DFT results

C2/m BiSe2(100) on F-43m BAs(110) by r²SCAN+rVV10 => interface dipole 0.20 eV
Mn2CoRh9 (space group P4/mmm) by r²SCAN+SOC => magnetic anisotropy constant -0.78 MJ/m³, magnetic anisotropy energy -0.27 meV per magnetic atom
K2PdCl6(100) (Fm-3m)/PbSe(100) (Fm-3m) heterojunction by r²SCAN+rVV10 with HSE06 band edges (remark: this method missed its lab check) => conduction offset (film less substrate) -0.15 eV
SrMgAuSn2 (space group I-4m2) by r2SCAN => field gradient Vzz (Au) -4.92 ×10²¹ V/m², field gradient's asymmetry (Au) 0.00, quadrupole coupling size (Au) 65.1 MHz, highest NQR line (Au) 32.6 MHz
LiLaGe2 (space group Pnma), holes by HSE06+SOC => Seebeck coefficient at 300 K (doping 1e+18 per cm³) 4 μV/K, Seebeck coefficient at 300 K (doping 1e+19 per cm³) 4 μV/K, Seebeck coefficient at 300 K (doping 1e+21 per cm³) 6 μV/K
Ca5Si2Sb (space group I4/mcm) by r2SCAN => field gradient Vzz (Si) 4.16 ×10²¹ V/m², field gradient's asymmetry (Si) 0.17, field gradient Vzz (Sb) 3.95 ×10²¹ V/m², field gradient's asymmetry (Sb) 0.38, quadrupole coupling size (Sb) 51.9 MHz, highest NQR line (Sb) 15.2 MHz
monoclinic Rb4AgAuSb2 (space group C2/m, monoclinic) by r²SCAN+rVV10 => field gradient Vzz (Au) -48.1 ×10²¹ V/m², field gradient's asymmetry (Au) 0.02, quadrupole coupling size (Au) 636 MHz, highest NQR line (Au) 318 MHz
tetragonal Ni2Pt9Ag (space group P4/mmm, tetragonal) by r²SCAN+SOC => orbital moments (spins along c, Ni) 0.024 μB, orbital moments (spins along a, Ni) 0.019 μB
Ca2Hf7O16 (space group R-3), Nb on Hf's site, site 3a at 0 0 0 by r²SCAN with HSE06 band edges (remark: further charges may be stable) => emission width at 300 K (hole capture at charge 0) 0.71 eV
trigonal LaNiIrO6 (space group P312, trigonal), Ir-193 Moessbauer spectrometry by r2SCAN => quadrupole splitting (Ir) -1.29 mm/s, field gradient Vzz (Ir) -7.85 ×10²¹ V/m², field gradient's asymmetry (Ir) 0.65
trigonal Mg3Nb6O11 (space group P-3m1, trigonal), substitutional chlorine impurity at the oxygen site (ClO), 2d position, fractional coordinates 1/3, 2/3, 0.81, growth conditions that best promote this defect by r²SCAN with HSE06 band edges (remark: further charges may be stable) => formation energy with Fermi level at valence band top (charge +1) 0.27 eV
tetragonal Ba2LaCr2TaO8 (space group P4/mmm, tetragonal) by r²SCAN+SOC => orbital moments (spins along a, Cr) -0.013 μB
tetragonal Ti2CoPt (space group P4/mmm, tetragonal) by r²SCAN+SOC => orbital moments (spins along [110], Ti) 0.005 μB, orbital moments (spins along [110], Co) 0.044 μB, orbital moments (spins along [110], Pt) 0.026 μB
rhombohedral Mg4PdPt2Au (space group R-3m, rhombohedral) by r2SCAN => quadrupole coupling size (Au) 13.6 MHz, highest NQR line (Au) 6.80 MHz
cubic Sr4Bi6O19 (space group I23, cubic) by HSE06+SOC (remark: The holes are so heavy that they may hop rather than move in bands, which the calculation assumes) => undoped Seebeck coefficient (900 K) -837 μV/K
monoclinic Sc2Cr2C3 (space group C2/m, monoclinic) by r²SCAN+SOC => magnetic anisotropy constant 0.032 MJ/m³, magnetic anisotropy energy 0.0083 meV per magnetic atom
amorphous Hf–O (33.3 at.% Hf and 66.7 at.% O), substitutional palladium impurity at the hafnium site (PdHf), mean of the individual site values by HSE06 (remark: this method failed its lab check; a learned potential made the glass) => effective correlation energy U (charge -2) 1.55 eV, effective correlation energy U (charge -3) 0.33 eV
hexagonal V4AuC2S (space group P-6m2, hexagonal) by r2SCAN => field gradient Vzz (Au) -18.6 ×10²¹ V/m², field gradient's asymmetry (Au) 0.00, quadrupole coupling size (Au) 246 MHz, highest NQR line (Au) 123 MHz, field gradient Vzz (C) 0.31 ×10²¹ V/m²
tetragonal MnRhPt2 (space group P4/mmm, tetragonal) by r2SCAN => field gradient Vzz (Pt) -4.86 ×10²¹ V/m², field gradient's asymmetry (Pt) 0.43
trigonal YCuSeS (space group P3m1, trigonal), hole-type charge carriers by HSE06+SOC => Seebeck coefficient at 900 K (doping 1e+18 per cm³) 675 μV/K, Seebeck coefficient at 900 K (doping 1e+19 per cm³) 477 μV/K, Seebeck coefficient at 900 K (doping 1e+20 per cm³) 285 μV/K, Seebeck coefficient at 900 K (doping 1e+21 per cm³) 130 μV/K
orthorhombic Mg2FeRuGe2 (space group Ibam, orthorhombic) by r²SCAN+SOC => magnetic anisotropy constant 0.022 MJ/m³, magnetic anisotropy energy 0.014 meV per magnetic atom
monoclinic Ba2Au2In3 (space group C2/m, monoclinic) by r2SCAN => quadrupole coupling size (Au) 215 MHz, highest NQR line (Au) 109 MHz
TiMn (space group Fd-3m) by r2SCAN => electrons per atom (filled shells, Ti 3d) 3.0, band centre from the Fermi level (filled shells, Ti 3d) -1.26 eV, electrons per atom (filled shells, Mn 3d) 5.5, band centre from the Fermi level (filled shells, Mn 3d) -2.79 eV
Fe3Pt on GaN(000-1) by r²SCAN with HSE06 band edges (remark: this method failed its lab check) => electron barrier 1.34 eV, hole barrier 1.81 eV
tetragonal Fe5RhIr2 (space group I4/mmm, tetragonal) by r²SCAN+SOC => orbital moments (spins along c, Rh) 0.060 μB, orbital moments (spins along c, Ir) 0.132 μB, orbital moments (spins along a, Rh) 0.070 μB, orbital moments (spins along a, Ir) 0.116 μB
hexagonal ScMn6Ge6 (space group P6/mmm, hexagonal) by r²SCAN+SOC => magnetic anisotropy constant 0.072 MJ/m³, magnetic anisotropy energy 0.014 meV per magnetic atom
rhombohedral Fe3SnGe (space group R-3m, rhombohedral) by r²SCAN+SOC => orbital moments (spins along c, Fe) 0.057 μB, orbital moments (spins along c, Sn) 0.005 μB, orbital moments (spins along a, Fe) 0.062 μB, orbital moments (spins along a, Sn) -0.001 μB
orthorhombic Fe3Co2Pt3 (space group Immm, orthorhombic) by r²SCAN+SOC => orbital moments (spins along a, Co) 0.064 μB, orbital moments (spins along b, Co) 0.081 μB
Sr5Pt2Ag (space group I4/mcm) by r2SCAN => field gradient Vzz (Pt) -16.2 ×10²¹ V/m², field gradient's asymmetry (Pt) 0.02
tetragonal LaPtCuGe2 (space group I-4m2, tetragonal) by r2SCAN => field gradient Vzz (Pt) -2.66 ×10²¹ V/m², field gradient's asymmetry (Pt) 0.00
monoclinic La8RuIr2Pd (space group P2/m, monoclinic) by r2SCAN => field gradient Vzz (Ir) -15.0 ×10²¹ V/m², field gradient's asymmetry (Ir) 0.95
monoclinic Zr2NiIr (space group P21/m, monoclinic), Ir-193 Moessbauer spectrometry by r2SCAN => quadrupole splitting (Ir) 3.84 mm/s, field gradient Vzz (Ir) 24.6 ×10²¹ V/m², field gradient's asymmetry (Ir) 0.27